Computed values

crystal; space group; case; functional; remark; result
amorphous Ga2O3; -; "Ga atom (bonded to 4 O and 1 H; to 4 O without the defect; 2.01 Å from the defect) at an O vacancy holding one H (charge -1; as H on metal; the missing O was bonded to 3 Ga; nearest metals Ga at 1.5 Å, Ga at 1.7 Å, Ga at 2.0 Å, Ga at 3.1 Å and Ga at 3.3 Å)"; LAK on r2SCAN geometries; "such values missed their lab check; a learned potential made the glass; metals trap two of the electrons"; ⁷¹Ga NMR quadrupolar coupling parameter C_Q 26.6 MHz
β-Si3N4(0001) surface with 6.0 Si-H and 6.0 NH groups per nm²; -; etch step (*N)2(*NH)SiH + H2O(g) → (*N)2(*NH)Si(OH) + H2(g) (H2O replacing H), simulation box with 1.50 nm² in-plane area; r2SCAN+rVV10; -; "highest occupied energy level of the slab relative to vacuum after the reaction step and removal of any gaseous product -5.02 eV; lowest unoccupied energy level of the slab relative to vacuum after the reaction step and removal of any gaseous product -0.59 eV; outward dipole difference per cell, μ_final − μ_initial, between the surfaces after and before the step, with any gaseous product desorbed 0.11 e Å"
Ag; Fm-3m; Sc on Ag's site at the 1/2⟨110⟩ edge dislocation, Burgers vector 1/2⟨110⟩, line along ⟨112⟩, glide plane (111), one defect per 9.9 Å of line; DFT-PBEsol; -; "bulk value of the shortest Sc bond length 2.88 Å; Löwdin partial charge of Sc in bulk material 0.14 e"
polar o-phase (Pca21) Hf0.5Zr0.5O2 (111) film with 6 layers of metal ions and vacuum on both sides; -; polar axis c, Hf and Zr in alternate planes, with 1 × (OH⁻ added on the positive face and H⁺ added on the negative face), doped with 2 La for Hf and 1 O vacancy per 45 Å² cell, dopants in the outermost cation layer at the polarization's positive face; one-shot HSE06 on r2SCAN+rVV10 orbitals and geometries; "the same calculation in r2SCAN+rVV10 missed its lab check; the doped film is only metastable with the dopants in the middle"; La segregation energy with respect to the middle of the slab (negative values favour segregation) -1.348 eV per La
gaseous Sb(SiMe3)2; -; name: bis(trimethylsilyl)antimony; G0W0@ωB97X-D3(BJ)//ωB97X-D3(BJ); not checked against measurements; "vertical ionization energy from occupied level 13 (counted from the HOMO, degenerate levels as one) 14.9 eV; vertical ionization energy from occupied level 14 (counted from the HOMO, degenerate levels as one) 15.5 eV; vertical ionization energy from occupied level 15 (counted from the HOMO, degenerate levels as one) 16.9 eV; vertical ionization energy from occupied level 16 (counted from the HOMO, degenerate levels as one) 17.3 eV; vertical ionization energy from occupied level 17 (counted from the HOMO, degenerate levels as one) 22.0 eV; vertical ionization energy from occupied level 18 (counted from the HOMO, degenerate levels as one) 22.9 eV"
amorphous ternary oxide containing gallium and zinc in a mole ratio of 1 to 1; -; O atom (bonded to 2 Ga and 2 Zn at 1.85 to 2.15 Å) (the lower in coupling of 2 such), defect-free, melt-quenched sample 3; LAK on r2SCAN geometries; "such values missed their lab check; a learned potential made the glass"; C_Q(¹⁷O) -2.59 MHz
Ge-Ge bond of Ge(OH)3-GeH3, a cluster model of Ge, cleaved in water by acid hydrolysis with H3O⁺; -; plus 3 explicit H2O, etchant conc. 1 M, proceeding associatively; ωB97M-V/SMD//B3LYP-D4; "this method missed its lab check; the change with temperature is unreliable; probably too high, as the hydronium must stay beside the bond; ωB97M-V's barriers for Ge and SiGe are far above those from measured etch rates"; "ΔG‡ at 80 °C (maximum rise in G from the reactants or any prior minimum) 220.7 kJ mol⁻¹; log10 of the pseudo-first-order Eyring rate constant per bond in s⁻¹ at 80 °C and 1 mol/L etchant -19.8; ΔG‡ at 160 °C (maximum rise in G from the reactants or any prior minimum) 239.0 kJ mol⁻¹; log10 of the pseudo-first-order Eyring rate constant per bond in s⁻¹ at 160 °C and 1 mol/L etchant -15.9"
amorphous In-Ga-Zn oxide (In:Ga:Zn = 2:1:2); -; Ga atom (bonded to 4 O at 1.82 to 1.88 Å) (the higher in coupling of 2 such), defect-free, quenched sample 5; r2SCAN with semicore states; "such values missed their lab check; a learned potential made the glass"; ⁷¹Ga NMR quadrupolar coupling parameter C_Q 20.9 MHz
β-ZrF4(100) with one added ZrF4 unit; -; reaction Zr(CH3COO)* + 3 F* → ZrF3(CH3COO)(g) at the added Zr atom (originally bonded to 6 F), periodic surface cell, 1.54 nm² in area; RPBE//r2SCAN+rVV10; not checked against measurements; energy cost of releasing the etch product from the surface into the gas phase -0.17 eV
gas-phase dissociative ionization e⁻ + NbCl4(OtBu) → NbCl4⁺ + OtBu + 2 e⁻; -; -; ωB97M-V//ωB97X-D3(BJ); not checked against measurements; thermochemical threshold Eth(0 K) 11.27 eV
bare (10-10)-oriented GaN surface; -; ordered monolayer of the sulfonic acid C8H18O3S (R-SO3H → RSO3* + H*, R = octyl, H* on a surface anion); r2SCAN+rVV10 on rev-vdW-DF2 geometries; "not checked against measurements; a small difference, which magnifies errors"; "grafting energy per additional molecule between grafting densities of 2.43 and 3.04 nm⁻² (negative = favourable) -5.0 eV; grafting energy per additional molecule between grafting densities of 3.04 and 4.06 nm⁻² (negative = favourable) -3.3 eV"
Pd_3 on O-terminated TiN(111), O filling every site of the next N layer; -; lowest-lying isomer found, unreacted with the support; DFT-PBEsol; "the same calculation in r2SCAN+rVV10 missed its lab check; an idealized termination"; "island binding energy per atom with respect to well-separated adatoms (> 0 if bound) 0.34 eV; dissociation energy for loss of one atom as an isolated adatom 0.74 eV; energy per atom above the bulk-metal reference 2.33 eV; Eb/n relative to isolated gas-phase atoms (positive = bound) 2.11 eV"
ligand-exchange pathway from HfH3Cl + SiH4 to HfH4 + SiH3Cl in the gas phase; -; -; ωB97X-D3(BJ); -; "change in entropy from reactants to products at 298 K and 1 bar -1.2 J/(mol K); change in zero-point energy on reaction -2.7 kJ mol⁻¹"
SiH3SiH2 on Co/Si-terminated CoSi(100) with 3.4 preadsorbed CH2CHCH2 per nm²; -; slab area 1.17 × 10⁻¹⁴ cm² per cell; r2SCAN+rVV10//rev-vdW-DF2; "the same calculation in rev-vdW-DF2 missed its lab check on clean surfaces; the layer rearranges into a higher form than its reference, and a lower one may exist; the slab's lower magnetic state isn't used"; "formation energy w.r.t. SiH4(g) + H2(g) -1.63 eV; adsorption energy penalty vs. the clean surface (positive = weaker binding) 1.17 eV"
intermediate of the gas-phase protolysis Ir(hfac)(CO)2 + N2H4 → Ir(NH2NH)(CO)2 + Hhfac; -; "singlet, whose only reacting bonds are the old H-N and the new Ir-N; Hhfac: hexafluoroacetylacetone (enol), hfac: hexafluoroacetylacetonate"; ωB97M-V//ωB97X-D3(BJ); not checked against measurements; H − H(separated reactants) at 298 K 21.4 kJ mol⁻¹
zinc blende AlN with Sr on 12.5% of the cation sites and Hf on 12.5% of the cation sites; -; stress-free, one quasi-random Al36Sr6Hf6N48 cell; r2SCAN+rVV10; -; "N effective coordination number 3.5; mean bond distance of N to its bonded neighbours 1.933 Å"
ordered GeSe0.75S0.25; P-1, No. 2; Sn(S), ordered alloy; DD-RSH-CAM; "a further charge may be stable; a lower state may be missing"; lowest stable defect charge state -2 e
c-boron nitride; -; Ti(i), electrically neutral; r2SCAN + T-matrix; not checked against measurements; lowest phonon scattering resonance frequency (sharp or broad) from phase-shift analysis 8.5 THz
amorphous InGaZnO_x (In/Ga/Zn molar ratio 3/2/1); -; O atom (bonded to 1 In, 1 Ga and 2 Zn at 1.96 to 2.32 Å), defect-free, melt-quenched sample 3; r2SCAN with semicore states; "such values missed their lab check; a learned potential made the glass"; C_Q(¹⁷O) -1.49 MHz
gaseous MoCp(NH2); -; name: amido(cyclopentadienyl)molybdenum; G0W0@ωB97X-D3(BJ)//ωB97X-D3(BJ); not checked against measurements; "vertical ionization energy from occupied level 1 (counted from the HOMO, degenerate levels as one) 5.9 eV; vertical ionization energy from occupied level 2 (counted from the HOMO, degenerate levels as one) 6.7 eV; vertical ionization energy from occupied level 3 (counted from the HOMO, degenerate levels as one) 6.8 eV; vertical ionization energy from occupied level 4 (counted from the HOMO, degenerate levels as one) 7.0 eV; vertical ionization energy from occupied level 5 (counted from the HOMO, degenerate levels as one) 8.9 eV; vertical ionization energy from occupied level 6 (counted from the HOMO, degenerate levels as one) 9.3 eV"
Si(SiH3)(OH)2-H + H3O⁺ (aq), acid hydrolysis of the Si-H bond (Si cluster); -; with 3 extra water molecules treated explicitly, 1 mol L⁻¹ etchant, direct pathway involving no adduct; ωB97M-V/SMD//B3LYP-D4; "this method missed its lab check; probably too high, as the hydronium must stay beside the bond"; "relative Gibbs energy of the pre-reactive complex (25 °C, separated reactants as zero) 30.7 kJ mol⁻¹; ΔG‡ vs. separated reactants (Si–O formation, Si–H cleavage, 2 H transfers, 25 °C) 113.7 kJ mol⁻¹; G(product complex) − G(separated reactants) at 25 °C -45.0 kJ mol⁻¹"
a free-standing (0001) film of 7 cation layers cut from wurtzite (P63mc) ZnO; -; 2×2 cell, with 2 × (OH⁻ added on the positive face and H⁺ added on the negative face), doped with 1 Mg for Zn per 36 Å² cell, dopants in the middle layers; one-shot HSE06 on r2SCAN+rVV10 orbitals and geometries; not checked against measurements; solution energy (taking up rock-salt MgO and giving off wurtzite ZnO) 0.145 eV per Mg
diamond cubic silicon; -; (Au(Si)–Mn(i)) defect complex, charge +1, spin 3/2, about C3v symmetry, nucleus: Si with 4 Si at 2.35 to 2.37 Å, 6.08 Å from the atom with the most spin, mean of 6 alike; DFT-HSE06; "may be spin-contaminated; sensitive to the k-mesh; the isotropic part lacks core polarization"; "²⁹Si isotropic hyperfine coupling constant 4.79 MHz; anisotropic ²⁹Si hyperfine constant b (A∥ = a + 2b) 1.26 MHz"
monoclinic HfO2(010) sandwiched between TiN(001) electrodes; -; "Hf atom (bonded to 6 O at 2.04 to 2.37 Å and 1 N at 2.63 Å; 2.3 Å from the defect's centre; 2.7 Å into the monoclinic HfO2(010) from the electrode's outer plane) at an O vacancy (2.2 Å into the monoclinic HfO2(010) from the electrode's outer plane) in a stack"; LAK ΔSCF on r2SCAN geometries; "atoms' shifts narrowly missed their lab check; one small model of the interface; the stack has a lower, rebuilt form; a final state screened by an electron from the metal, up to 1 eV under the poorly screened one; the oxide's binding energies are probably too high"; Fermi-referenced Hf 4f binding energy of the solid minus the vacuum-referenced value for HfF4 gas -8.03 eV